{"formula": "gaseous ZnFCl", "case": "name: chlorofluorozinc", "xc": "binary-encounter-Bethe (BEB) theory on Hartree-Fock orbitals with an ωB97M-V threshold", "remark": "not checked against measurements", "total electron ionization cross section at 200 eV [Å²]": 5.67, "total electron ionization cross section at 500 eV [Å²]": 3.72, "total electron ionization cross section at 1000 eV [Å²]": 2.40}
{"formula": "gaseous HfF3Cl", "case": "name: chlorotrifluorohafnium", "xc": "binary-encounter-Bethe (BEB) theory on Hartree-Fock orbitals with an ωB97M-V threshold", "remark": "not checked against measurements; Hartree-Fock's electronic state may differ from DFT's", "total electron ionization cross section at 200 eV [Å²]": 7.66, "total electron ionization cross section at 500 eV [Å²]": 4.90, "total electron ionization cross section at 1000 eV [Å²]": 3.09}
{"formula": "gaseous SOF2", "case": "name: thionyl fluoride", "xc": "binary-encounter-Bethe (BEB) theory on Hartree-Fock orbitals with an ωB97M-V threshold", "remark": "not checked against measurements", "total electron ionization cross section at 200 eV [Å²]": 4.98, "total electron ionization cross section at 500 eV [Å²]": 3.27, "total electron ionization cross section at 1000 eV [Å²]": 2.07}
{"formula": "gaseous TiF2Cl2", "case": "name: dichlorodifluorotitanium", "xc": "binary-encounter-Bethe (BEB) theory on Hartree-Fock orbitals with an ωB97M-V threshold", "remark": "not checked against measurements; Hartree-Fock's electronic state may differ from DFT's", "total electron ionization cross section at 200 eV [Å²]": 8.41, "total electron ionization cross section at 500 eV [Å²]": 5.21, "total electron ionization cross section at 1000 eV [Å²]": 3.24}
{"formula": "gaseous SbF3", "case": "name: antimony trifluoride", "xc": "binary-encounter-Bethe (BEB) theory on Hartree-Fock orbitals with an ωB97M-V threshold", "remark": "not checked against measurements", "total electron ionization cross section at 200 eV [Å²]": 5.37, "total electron ionization cross section at 500 eV [Å²]": 3.50, "total electron ionization cross section at 1000 eV [Å²]": 2.22}
{"formula": "gaseous SiF3Br", "case": "name: bromotrifluorosilane", "xc": "binary-encounter-Bethe (BEB) theory on Hartree-Fock orbitals with an ωB97M-V threshold", "remark": "not checked against measurements; its ionization threshold is unsure", "total electron ionization cross section at 200 eV [Å²]": 6.96, "total electron ionization cross section at 500 eV [Å²]": 4.39, "total electron ionization cross section at 1000 eV [Å²]": 2.74}
{"formula": "gaseous TiF4(NH3)", "case": "name: amminetetrafluorotitanium", "xc": "binary-encounter-Bethe (BEB) theory on Hartree-Fock orbitals with an ωB97M-V threshold", "remark": "not checked against measurements; Hartree-Fock's electronic state may differ from DFT's", "total electron ionization cross section at 200 eV [Å²]": 8.30, "total electron ionization cross section at 500 eV [Å²]": 5.52, "total electron ionization cross section at 1000 eV [Å²]": 3.52}
{"formula": "gaseous B(CF3)3", "case": "name: tris(trifluoromethyl)borane", "xc": "binary-encounter-Bethe (BEB) theory on Hartree-Fock orbitals with an ωB97M-V threshold", "remark": "not checked against measurements; its ionization threshold is unsure", "total electron ionization cross section at 200 eV [Å²]": 12.6, "total electron ionization cross section at 500 eV [Å²]": 8.58, "total electron ionization cross section at 1000 eV [Å²]": 5.54}
{"formula": "gaseous ZnF2", "case": "name: zinc difluoride", "xc": "binary-encounter-Bethe (BEB) theory on Hartree-Fock orbitals with an ωB97M-V threshold", "remark": "not checked against measurements", "total electron ionization cross section at 200 eV [Å²]": 4.56, "total electron ionization cross section at 500 eV [Å²]": 3.25, "total electron ionization cross section at 1000 eV [Å²]": 2.17}
{"formula": "gaseous HfF4(NCMe)", "case": "name: (acetonitrile)tetrafluorohafnium", "xc": "binary-encounter-Bethe (BEB) theory on Hartree-Fock orbitals with an ωB97M-V threshold", "remark": "not checked against measurements; its ionization threshold is unsure; Hartree-Fock's electronic state may differ from DFT's", "total electron ionization cross section at 200 eV [Å²]": 11.0, "total electron ionization cross section at 500 eV [Å²]": 7.14, "total electron ionization cross section at 1000 eV [Å²]": 4.51}
{"formula": "gaseous NH", "case": "name: imidogen", "xc": "binary-encounter-Bethe (BEB) theory on Hartree-Fock orbitals with an ωB97M-V threshold", "remark": "not checked against measurements", "total electron ionization cross section at 200 eV [Å²]": 1.65, "total electron ionization cross section at 500 eV [Å²]": 1.01, "total electron ionization cross section at 1000 eV [Å²]": 0.622}
{"formula": "gaseous TaF5(NCMe)", "case": "name: (acetonitrile)pentafluorotantalum", "xc": "binary-encounter-Bethe (BEB) theory on Hartree-Fock orbitals with an ωB97M-V threshold", "remark": "not checked against measurements; its ionization threshold is unsure; Hartree-Fock's electronic state may differ from DFT's", "total electron ionization cross section at 200 eV [Å²]": 11.9, "total electron ionization cross section at 500 eV [Å²]": 7.77, "total electron ionization cross section at 1000 eV [Å²]": 4.93}